compound & symmetry & case & functional & atomic volume [Å3/atom] \\
\hline
WMoS4 & P-6m2 & - & PET-OMAD-S+D3(BJ) (machine-learned potential) & 16 \\
Y3CuSi2Al3 & P-62m & - & MS0 & 19 \\
K2MgSnS4 & I-42m & - & TM & 24 \\
MgZr2In3 & P4/mmm & - & PBEsol & 22 \\
PbTe2 & I4/mcm & - & r²SCAN & 34 \\
ordered Cd0.25Mg0.75Te & R3m & - & r²SCAN & 34 \\
CaYIr4 & F-43m & - & TM & 18 \\
CsSnBr3 & R-3c & - & r²SCAN+rVV10 & 38 \\
ordered ZnSe0.5Te0.5 & P3m1 & - & r²SCAN & 26 \\
TiTaNbIr & F-43m & - & WC & 16 \\
cristobalite-type PNO & I2_12_12_1 & - & LDA & 12 \\
ordered In0.8Ga0.2P0.6As0.4 & R3m & uniaxial [11-20] strain of +3% & r²SCAN & 26 \\